r²SCAN+U run on TlFe(SO4)2 in R-3 finished: C11 = 90.8 GPa, C12 = 9.2 GPa, C13 = 20.1 GPa, C33 = 30.0 GPa, C44 = 22.9 GPa, C14 = 9.6 GPa
r²SCAN+U run on MnNb2O6 (manganese niobate) in C2/m finished: C11 = 189 GPa, C12 = 85.4 GPa, C13 = 82.2 GPa, C22 = 261 GPa, C23 = 65.5 GPa, C33 = 149 GPa